triclinic ordered Zr0.5Ti0.5Se1.25Te0.75 (P1, no. 1), neutral vacancy on the Zr sublattice (next to 4 Se and 2 Te), 36-atom supercell, referenced to the pure elements by mBEEF (remark: doubtful: it includes the strain energy of another functional's geometry) -> formation energy 5.29 eV
rhombohedral Al3 Pd4 Ti1 (R-3m, no. 166), neutral vacancy on the Al sublattice (site 2 of 2), 32-atom supercell, referenced to the pure elements by DFT (r2SCAN) -> formation energy 2.07 eV
Mg3Y3Zn2Al (P31m), neutral Al-on-Mg antisite, 27-atom cell, from the pure elements by hybrid DFT (HSE06) (remark: doubtful: it includes the strain energy of another functional's geometry) -> formation energy -0.56 eV
tetragonal Ba2 Bi1 (I4/mmm, no. 139), neutral vacancy on the Bi sublattice, supercell of 30 atoms, under bismuth-rich conditions by hybrid DFT (HSE06) (remark: doubtful: it includes the strain energy of another functional's geometry) -> formation energy 3.61 eV
monoclinic Al4 Ba1 Se7 (Pc, no. 7), neutral native Se interstitial, 24-atom supercell, referenced to the pure elements by LAK (remark: doubtful: it includes the strain energy of another functional's geometry) -> formation energy 1.73 eV
WMoS3Se (Imm2), neutral Mo vacancy (site 2 of 2), 24-atom cell, from the pure elements by SevenNet-0+D3(BJ) (machine-learned potential) -> formation energy 5.67 eV
triclinic Ni12 P5 (P-1, no. 2), neutral vacancy on the P sublattice (10-fold site), supercell of 34 atoms, under phosphorus-rich conditions by DFT (LDA) (remark: doubtful: it includes the strain energy of another functional's geometry) -> formation energy 2.99 eV
tetragonal ordered Ga0.5Al0.5Sb (P-4m2, no. 115), neutral vacancy on the Sb sublattice (next to 4 Ga), 48-atom supercell, referenced to the pure elements by DFT (LDA) (remark: doubtful: it includes the strain energy of another functional's geometry) -> formation energy 3.22 eV
Sc3SnO (Pm-3m), neutral Sc vacancy, 35-atom cell, from the pure elements by DFT (r2SCAN) -> formation energy -0.02 eV
tetragonal Au2 In1 Pd1 (P4/mmm, no. 123), neutral vacancy on the In sublattice, 32-atom supercell, referenced to the pure elements by hybrid DFT (HSE06) (remark: doubtful: it includes the strain energy of another functional's geometry) -> formation energy 1.25 eV
tetragonal Al4 Cu3 Mn1 (P4/mmm, no. 123), neutral vacancy on the Al sublattice (14-fold site), 32-atom supercell, referenced to the pure elements by DFT (r2SCAN) -> formation energy 1.57 eV
monoclinic O4 Ta1 V1 (P2/c, no. 13), neutral native O interstitial, 24-atom supercell, referenced to the pure elements by r²SCAN+D3(BJ) -> formation energy 1.04 eV
CaLa2SbN (P4/mmm), neutral O interstitial, 30-atom cell, from the pure elements by hybrid DFT (HSE06) (remark: doubtful: it includes the strain energy of another functional's geometry) -> formation energy -3.50 eV
tetragonal Ge2 La1 Ru2 Sr1 (P4mm, no. 99), neutral vacancy on the Ru sublattice, 24-atom supercell, referenced to the pure elements by hybrid DFT (HSE06) (remark: doubtful: it includes the strain energy of another functional's geometry) -> formation energy 1.70 eV
Rh3Sn (P63/mmc), neutral Rh-on-Sn antisite, 24-atom cell, Sn-rich by SCAN (remark: doubtful: it includes the strain energy of another functional's geometry) -> formation energy 1.94 eV
rhombohedral Bi1 K1 S1 Se1 (R3m, no. 160), neutral native Se interstitial, 28-atom supercell, referenced to the pure elements by DFT (r2SCAN) -> formation energy 1.48 eV
monoclinic Mo5 Nb5 W2 (C2/m, no. 12), neutral vacancy on the Nb sublattice (next to 6 Mo, 6 Nb and 2 W), 36-atom supercell, referenced to the pure elements by DFT-PBEsol -> formation energy 4.10 eV
La3LuO6 (R-3), neutral La-on-Lu antisite (site 1 of 2), 40-atom cell, from the pure elements by DFT-PBEsol -> formation energy 0.44 eV
rhombohedral Pt3 Te8 (R-3, no. 148), neutral vacancy on the Pt sublattice, supercell of 33 atoms, under tellurium-rich conditions by DFT-PBEsol -> formation energy 0.22 eV
Ti8Sn (I4/mmm), neutral Ti vacancy (next to 2 Sn and 10 Ti), 27-atom cell, Ti-rich by r²SCAN+SOC (remark: doubtful: it includes the strain energy of another functional's geometry) -> formation energy 1.88 eV
orthorhombic Al1 Na1 P2 S6 (Fdd2, no. 43), neutral vacancy on the S sublattice (site 1 of 3), 40-atom supercell, referenced to the pure elements by hybrid DFT (HSE06) (remark: doubtful: it includes the strain energy of another functional's geometry) -> formation energy 1.06 eV
Cd5ZnS3Se3 (Cm), neutral Cd vacancy (site 4 of 5), 24-atom cell, from the pure elements by MACE-MPA-0+D3(BJ) (machine-learned potential) -> formation energy 2.79 eV
Sn2BiSb3Te8 (Cm), neutral Te vacancy (site 6 of 8), 42-atom cell, from the pure elements by rVV10 -> formation energy 1.58 eV
triclinic ordered GaTe0.5Se0.375S0.125 (P1, no. 1), neutral vacancy on the Se sublattice (site 3 of 3), 32-atom supercell, referenced to the pure elements by rVV10 -> formation energy 2.59 eV